MACE-MPA-0 (machine-learned potential) gives Ag$_{2}$GeS$_{3}$ in #9 (remark: without LO-TO splitting) a top zone-centre optical mode of 379 cm⁻¹.